Simulation summary

*Al(C2H5)3Cl + *NiCl → *Al(C2H5)2Cl + *Ni(C2H5)Cl on Al-terminated Ni2Al3(10-11) / RPBE//rev-vdW-DF2 (remark: this method puts whole depositions too far uphill) / surface reaction energy ΔE, each adsorbate in its own cell -0.32 eV
CH2CCHCCH* → CH2CCHC* + CH* on the Sc/Si-terminated ScSi(010) surface (lattice parameters c < a < b) / r²SCAN+rVV10//rev-vdW-DF2 (remark: not checked against measurements) / surface reaction energy ΔE, each adsorbate in its own cell 0.38 eV
loss of one Cl from adsorbed SiCl3N(C(CH3)(NCH(CH3)2))(CH(CH3)2) to adsorbed SiCl2N(C(CH3)(NCH(CH3)2))(CH(CH3)2) plus adsorbed Cl on Ni/Si-terminated NiSi(010) in the b < a < c setting / r²SCAN+rVV10//rev-vdW-DF2 (remark: not checked against measurements; a lower, chelated state may have been missed) / surface reaction energy ΔE, each adsorbate in its own cell -1.52 eV
decomposition of chemisorbed or physisorbed CHNH to surface-bound HCN and H on Al/Ru-terminated RuAl(110) / rev-vdW-DF2 (remark: not checked against measurements) / surface reaction energy ΔE, each adsorbate in its own cell -0.33 eV
CH3CHCH2* → CH3CCH2* + H* on θ-CuAl2(101) (Al/Cu-terminated) / r²SCAN+rVV10//rev-vdW-DF2 (remark: not checked against measurements) / surface reaction energy ΔE, each adsorbate in its own cell -0.39 eV
OH-terminated α-cristobalite SiO2(101) with 4.9 OH nm⁻² as single silanols, reaction O-ZrI3* + H2O → O-ZrI2(OH)* + HI (co-reactant's ligand exchange; following O-H* + ZrI4 → O-ZrI3* + HI; the grafted Zr is bonded to one O and one OH of the surface), 1.63 nm² cell / HSE06-D3(BJ)//r²SCAN+rVV10 with a ωB97M-V cluster correction (remark: not checked against measurements) / reaction energy from separated reactants to separated products 0.17 eV / ΔE (separated reactants → adsorbed products, before desorption) -0.33 eV / desorption energy E_des of the gaseous product 0.50 eV
surface step Rh(CH2CHCH2)2* + O* → Rh(CH2CHCH2)* + CH2CH(CH2)O* on the (100) face of rhodium / rev-vdW-DF2 (remark: this method puts whole depositions too far uphill) / surface reaction energy ΔE, each adsorbate in its own cell 0.55 eV
2×1-reconstructed Si(001) with all other surface sites terminated by Cl, reaction SnCl2(g) → SnCl2* (addition to dangling bonds; the Sn atom bridges the two sites) at the two atoms of one dimer (bare Ge and bare Ge), 2.36 nm² cell / RPBE//r²SCAN+rVV10 (remark: not checked against measurements) / ΔE from reactants at infinite separation to product 0.07 eV
vitreous Al3O3N, reaction Al-O + H2 → Al-H + H-O of one molecule with one Al-O bond, lowest found in a search over such bonds / r²SCAN on r²SCAN+rVV10 geometries (remark: the same calculation in r2SCAN+rVV10 missed its lab check on reaction energies; a learned potential made the glass; the search is unsure in glasses with a metal; the attacked bond doesn't fully break) / ΔE_r with respect to the isolated gas molecule and the empty glass host (exothermic if < 0) 0.39 eV
diamond(111):H, one H on each outermost C, etch step (*C)3CH + Br(g) → (*C)3C• + HBr(g) (Br• taking H), 0.88 nm² cell / HSE06-D3(BJ)//r²SCAN+rVV10 with a ωB97M-V cluster correction (remark: not checked against measurements; without the halogen atom's spin-orbit coupling) / reaction energy from the separated reactants to the separated products 0.70 eV
Si2H6* → SiH3SiH2* + H* on CsCl-type RuSi(110), Ru/Si termination, 6.2 CO per nm² precoverage, 0.97 nm² cell / optB88-vdW//rev-vdW-DF2 (remark: not checked against measurements; an adsorbate has partly split; an adsorbed state may be short-lived; it may split as it lands) / surface reaction energy ΔE, each adsorbate in its own cell -0.84 eV
reaction Al(CH3)2Cl2* → Al(CH3)2Cl* + Cl* on Al-terminated D023-ZrAl3(110) / RPBE//rev-vdW-DF2 (remark: this method puts whole depositions too far uphill) / surface reaction energy ΔE, each adsorbate in its own cell -0.15 eV
the reaction Hf(N(CH3)2)3(Cp)* → Hf(CH3NCH2)(N(CH3)2)2(Cp)* + H* on Hf/N-terminated HfN(100) / rev-vdW-DF2 (remark: this method puts whole depositions too far uphill) / surface reaction energy ΔE, each adsorbate in its own cell -0.85 eV
H loss from SiHF3* to give SiF3* and H* on the Si-terminated (210) facet of HfSi (axis convention b < c < a) / optB88-vdW//rev-vdW-DF2 (remark: not checked against measurements) / surface reaction energy ΔE, each adsorbate in its own cell -0.06 eV
the reaction Co(tmeda)Cl2* + SiCl3* → Co(tmeda)Cl* + SiCl4* on Si-terminated CoSi2(111), tmeda: tetramethylethylenediamine / rev-vdW-DF2 (remark: this method puts whole depositions too far uphill) / surface reaction energy ΔE, each adsorbate in its own cell 0.29 eV
reaction Al(CH3CH(CH2)CH3)2(CH2CHCH2)* → Al(CH3CH(CH2)CH3)(CH2CHCH2)* + CH3CH(CH2)CH3* on Al-terminated NiAl(100) / rev-vdW-DF2 (remark: this method puts whole depositions too far uphill) / surface reaction energy ΔE, each adsorbate in its own cell -0.60 eV
the reaction Ta(CH3)3(NH2)Cl2* → Ta(CH3)3Cl2* + NH2* on N-terminated ε-TaN(10-11) / r²SCAN+rVV10//rev-vdW-DF2 (remark: this method puts whole depositions too far uphill; a bond is so stretched that an adsorbate may be little more than its pieces; a pose with a barely broken bond is lower) / surface reaction energy ΔE, each adsorbate in its own cell -1.84 eV
reaction Al(CH3CH(CH2)CH3)3* → Al(CH3CH(CH2)CH3)2* + CH3CH(CH2)CH3* on Al/Cu-terminated η2-CuAl(001) (axes b < c < a) / RPBE//rev-vdW-DF2 (remark: this method puts whole depositions too far uphill; a pose with a barely broken bond is lower) / surface reaction energy ΔE, each adsorbate in its own cell -0.46 eV
the reaction CH2C(O)CHC(O)O* + O* → CHC(O)CHC(O)O* + OH* on Pt(111) / r²SCAN+rVV10//rev-vdW-DF2 (remark: not checked against measurements) / surface reaction energy ΔE, each adsorbate in its own cell 0.33 eV
CH3CH2OH* → CH3CH2O* + H* on Ru(0001) precovered with 2.0 CH2CHCHCH2/nm², 1.02 nm² cell / r²SCAN+rVV10//rev-vdW-DF2 (remark: not checked against measurements) / surface reaction energy ΔE, each adsorbate in its own cell -0.80 eV
H/AlN(0001), reaction InCH3(g) + H* → InH(CH3)* (insertion in a surface bond) at a surface Al atom, H on three top atoms in four, 1.00 nm² cell / rev-vdW-DF2//r²SCAN+rVV10 (remark: not checked against measurements; other bonds change too) / overall reaction energy, from the separated reactants to the product -2.31 eV
dissociation of adsorbed N2O into adsorbed NO and N on Ir(111) at an EtCp precoverage of 1.9 nm⁻², 1.61 nm² cell / optB88-vdW//rev-vdW-DF2 (remark: not checked against measurements; the layer rearranges into a lower form than its reference) / surface reaction energy ΔE, each adsorbate in its own cell -0.93 eV
reaction Zr(N(CH3)2)3(Cp)* + H* → Zr(N(CH3)2)2(Cp)* + HN(CH3)2* on Si-terminated ZrSi2(021) (axes c < a < b) / optB88-vdW//rev-vdW-DF2 (remark: this method puts whole depositions too far uphill) / surface reaction energy ΔE, each adsorbate in its own cell -0.96 eV
vitreous La2Si2O7, reaction La-O + HCl → La-Cl + H-O of one molecule with one La-O bond, at one 2.16 Å bond picked for a low product, with the attacked La bonded to 6 O, and the leaving O to 3 La at angles of 127° and 138° to the bond / PBE0-D3(BJ) on r²SCAN+rVV10 geometries (remark: the same calculation in r2SCAN+rVV10 missed its lab check on reaction energies; a learned potential made the glass; other bonds change too; the search is unsure in glasses with a metal; the molecule falls apart with no barrier; the attacked bond doesn't fully break) / ΔE_r with respect to the isolated gas molecule and the empty glass host (exothermic if < 0) -1.93 eV
bare MgO(100) slab, etch step COF2(g) → COF (on 1 Mg and 1 O) + F (on 2 Mg), with the surface's Mg-O parted (COF2 breaking its C-F bond), 1.41 nm² cell / r²SCAN+rVV10 (remark: not checked against measurements; the product is barely a minimum) / energy of the product state with respect to the non-interacting reactants -0.79 eV
bare β-Si3N4(0001), reaction Ti(NMe2)4 → Ti(NMe2)3* + NMe2* (dissociative adsorption), 1.50 nm² cell / RPBE//r²SCAN+rVV10 (remark: not checked against measurements; other bonds change too) / ΔE from reactants at infinite separation to product -3.28 eV
reaction Si2Cl6* → 2 SiCl3* on Ni-terminated δ-Ni2Si(100) (axes b < a < c) precovered with 1.9 PF3 per nm², 1.05 nm² cell / rev-vdW-DF2 (remark: not checked against measurements) / surface reaction energy ΔE, each adsorbate in its own cell -2.13 eV
surface reaction SiH3Cl_ad → SiH2Cl_ad + H_ad on Si-terminated TaSi2(10-12) in the presence of 6.5 coadsorbed I per nm², 1.53 nm² cell / r²SCAN+rVV10//rev-vdW-DF2 (remark: not checked against measurements; the surface itself rearranges; an adsorbed state may be short-lived; the search may have missed a lower arrangement of the layer) / surface reaction energy ΔE, each adsorbate in its own cell 1.00 eV
vitreous Si2N2O, reaction Si-O + H2S → Si-SH + H-O of one molecule with one Si-O bond, at one 1.64 Å bond picked as typical, with the attacked Si bonded to 1 O and 3 N, and the leaving O to 2 Si at an angle of 114° to the bond / PBE0-D3(BJ) on r²SCAN+rVV10 geometries (remark: the same calculation in r2SCAN+rVV10 missed its lab check on reaction energies; a learned potential made the glass; other bonds change too; the attacked bond doesn't fully break) / ΔE_r with respect to the isolated gas molecule and the empty glass host (exothermic if < 0) 2.29 eV
Mo(110) with 3.6 Cl/nm² on the terrace, etch step *MoCl + *Cl → MoCl2(g) (the Mo is an adatom, and takes Cl from the terrace), 1.12 nm² cell / r²SCAN+rVV10 (remark: not checked against measurements) / E_rxn to the adsorbed product state -0.16 eV
hydroxylated anatase TiO2(001) with 4.7 terminal OH/nm², reaction O-H* + Si2Cl6 → O-Si(SiCl3)Cl2* + HCl (first ligand exchange; SiCl3 = trichlorosilyl), 1.28 nm² cell / HSE06-D3(BJ)//r²SCAN+rVV10 (remark: not checked against measurements) / energy of the separated products relative to the separated reactants, at the best site found -0.89 eV
splitting of surface-bound Mo(NH2)(PF3)4 into surface-bound Mo(NH)(PF3)4 and one hydrogen adatom on the (001) face of beta-Mo2N terminated by molybdenum and nitrogen / optB88-vdW//rev-vdW-DF2 (remark: this method puts whole depositions too far uphill; a bond is so stretched that an adsorbate may be little more than its pieces) / surface reaction energy ΔE, each adsorbate in its own cell -0.01 eV